Calculated properties

* Si(100)-(2×1), with one H on each dimer atom, etch step (*O)(*Si)(*SiH)SiH + HCl(g) → (*Si)(*SiH)SiHCl + *OH (HCl breaking the Si-O back bond; O inserted in one of its back bonds), 1.18 nm² cell: r2SCAN+rVV10 new Si-Cl bond length in the product 2.11 Å, new O-H bond length in the product 0.97 Å